Task: estimate the PBE+D3(BJ) result for a 2D sheet of hexagonal InS [P6_3/mmc, No. 194] (3-layer-thick film).
Answer: cleavage energy E_cl 0.30 J m⁻²